{"formula": "ferroelectric orthorhombic HfO₂", "case": "complex formed by Al at the Hf position and Ti at the Hf position, charge 0, spin 1/2, about C1 symmetry, nucleus: Hf with 7 O at 2.02 to 2.26 Å, 2.23 Å from the atom with the most spin", "xc": "HSE06", "remark": "a lower, rearranged state exists; the electron may be partly the host's own; the isotropic part lacks core polarization", "¹⁷⁷Hf isotropic hyperfine parameter a_iso [MHz]": -10.8, "axial part (A∥ − A_iso)/2 of the ¹⁷⁷Hf hyperfine tensor [MHz]": -0.33}